First-principles data

| formula | space group | case | method | result | measured |
|---|---|---|---|---|---|
| Mn2OsN | P-6m2 | - | OFR2 | density 13.14 g/cm³; states at Fermi level 0.77 per eV per atom | - |
| VIrGe | F-43m | - | r2SCAN | density 10.77 g/cm³; energy above competing phases -110 meV/atom; cohesive energy 5.79 eV/atom | - |
| Hf2Ti2N5 | Cmcm | - | r2SCAN | density 8.93 g/cm³; energy above competing phases 41 meV/atom; cohesive energy 6.93 eV/atom; states at Fermi level 0.15 per eV per atom | - |
| wurtz-stannite Li2CdSnS4 | - | spin polarisation off | r2SCAN+rVV10 | density 3.45 g/cm³; cohesive energy 3.55 eV/atom | - |
| Y6Cu11O24 | P-1 | - | r2SCAN+U | density 5.91 g/cm³; energy above competing phases 43 meV/atom | - |
| CdV2O4 | I41/a | - | r2SCAN+U | density 5.59 g/cm³; energy above competing phases -22 meV/atom | CdV2O4 (Fd-3m): density = 5500 kg/m³ |
| MgAl2Te4 | Pmm2 | - | r2SCAN+rVV10 | density 4.32 g/cm³; energy above competing phases 58 meV/atom; cohesive energy 3.39 eV/atom | - |
| Li2PbNiO4 | P2/c | - | r2SCAN+U | density 6.88 g/cm³; energy above competing phases 3 meV/atom | - |
| Al4SnGeTe2 | I-42m | - | r2SCAN+rVV10 | density 4.08 g/cm³; cohesive energy 3.62 eV/atom | - |
| BaSr2Hf6N9 | P-31m | - | PBEsol | density 10.45 g/cm³; energy above competing phases 23 meV/atom; states at Fermi level 0.21 per eV per atom | - |
| C15b Laves phase MgCu4Sn | - | - | r2SCAN | density 7.73 g/cm³; energy above competing phases -23 meV/atom; cohesive energy 3.54 eV/atom; states at Fermi level 0.14 per eV per atom | - |
| CoGaV3Se8 | R3m | - | r2SCAN | density 5.68 g/cm³; energy above competing phases -2 meV/atom; cohesive energy 4.01 eV/atom | - |
| Cs2HgGe | Cmcm | - | r2SCAN+rVV10 | density 5.63 g/cm³; energy above competing phases 17 meV/atom; cohesive energy 1.86 eV/atom | - |
| HfTa3C4 | Pm-3m | - | r2SCAN | density 14.02 g/cm³; energy above competing phases 11 meV/atom; cohesive energy 8.39 eV/atom; states at Fermi level 0.27 per eV per atom | - |
| Tl6PbBr8 | R-3 | - | r2SCAN+rVV10 | density 6.53 g/cm³; energy above competing phases 36 meV/atom; cohesive energy 2.88 eV/atom | - |
| LiBaAlV2Si3O12 | P21 | - | r2SCAN+U | density 3.91 g/cm³; energy above competing phases 34 meV/atom | - |
| Li6MgCl8 | P-42m | - | r2SCAN | density 1.77 g/cm³; energy above competing phases 28 meV/atom; cohesive energy 3.50 eV/atom | - |
| ZnBeTe2 | R3m | - | r2SCAN | density 5.34 g/cm³; energy above competing phases 29 meV/atom; cohesive energy 2.94 eV/atom | - |
| CsRb2Ta3O6(BO3)2 | Amm2 | - | r2SCAN | density 6.50 g/cm³; energy above competing phases 15 meV/atom; cohesive energy 6.45 eV/atom | - |
| ScHfN2 | I41/amd | - | r2SCAN | density 9.14 g/cm³; energy above competing phases -7 meV/atom; cohesive energy 7.11 eV/atom; states at Fermi level 0.22 per eV per atom | - |
| Li2Ge2S5 | Pmm2 | - | r2SCAN+D4 | density 2.91 g/cm³; energy above competing phases 11 meV/atom | - |
| HgGeTe | P3m1 | - | r2SCAN+rVV10 | density 8.19 g/cm³; energy above competing phases 133 meV/atom; cohesive energy 2.40 eV/atom; states at Fermi level 0.21 per eV per atom | - |
| CsSrAsO3 | P21/c | - | r2SCAN | density 4.42 g/cm³; cohesive energy 4.49 eV/atom | - |
| GeSiB31As31 | R3m | - | HSE06 | density 5.19 g/cm³; energy above competing phases 45 meV/atom | - |
| Cs2InSbCl6 | Fm-3m | - | rev-vdW-DF2 | density 3.44 g/cm³ | - |
| InSbSi2Te6 | R3 | - | r2SCAN+rVV10 | density 5.54 g/cm³; energy above competing phases -2 meV/atom; cohesive energy 3.23 eV/atom | - |
| Ca4Ti2Ta3N9 | P2/m | - | PBEsol | density 7.48 g/cm³; energy above competing phases 17 meV/atom; states at Fermi level 0.24 per eV per atom | - |
| Sc6RuSe2 | P-62m | - | PBEsol | density 5.05 g/cm³; energy above competing phases 43 meV/atom; states at Fermi level 0.90 per eV per atom | - |
| BeSiSb2 | I-42d | - | r2SCAN+rVV10 | density 4.79 g/cm³; energy above competing phases 39 meV/atom; cohesive energy 3.53 eV/atom | - |
| HfZr3O8 | I-42m | - | r2SCAN | density 7.14 g/cm³; energy above competing phases 32 meV/atom; cohesive energy 7.57 eV/atom | - |
| BaGe2O5 | Cmce | - | r2SCAN | density 6.13 g/cm³; energy above competing phases 29 meV/atom; cohesive energy 5.24 eV/atom | - |
| MgHgO2 | R-3m | - | r2SCAN+rVV10 | density 8.15 g/cm³; energy above competing phases 2 meV/atom; cohesive energy 3.79 eV/atom | - |